DFT results

the decomposition of adsorbed RhH(PF3)4 to adsorbed RhH(PF3)3 and PF3 over the rhodium (111) surface with 1.9 preadsorbed PF3 per square nanometer (1.57 nm² cell) was studied in RPBE//rev-vdW-DF2 (remark: the reactant is unbound in this method, so this means little; the top lies below the separated reactants or products), where its activation barrier from the adsorbed reactant equals -0.01 eV.
*IrH(PF3)4 → *Ir(PF3)4 + *H on CO*-precovered Ir(111), 5.6 CO* nm⁻² (1.61 nm² cell) was studied in optB88-vdW//rev-vdW-DF2 (remark: the same calculation in rev-vdW-DF2 missed its lab check on clean surfaces' barriers; an adsorbed state may be short-lived; the barrier may be too high, as the path starts above the reactants' lowest state), where its activation barrier from the adsorbed reactant equals 1.21 eV.